DFT results

* wurtzite-structure AlN containing 33.3 at.% magnesium and 16.7 at.% vanadium relative to total cations, unstressed single-domain crystal, disorder represented by a single Al24Mg16V8N48 quasirandom cell: r2SCAN+rVV10 (remark: not checked against measurements) e31 -0.51 C/m², e15 -0.15 C/m², e31,f -1.70 C/m²
* polar orthorhombic (Pca21) Hf0.5Zr0.5O2 with Sm on 12.5% of the cation sites and compensating vacancies on 3.12% of the O sites, stress-free, one quasi-random Hf14Zr14Sm4O62 cell, single domain, axis 1 the long one and 3 along the polarization as counted from fluorite: DFT-HSE06 (remark: not checked against measurements; the polar phase is strongly distorted) e31 -0.18 C/m², e32 -0.49 C/m², e15 0.19 C/m², e24 0.73 C/m²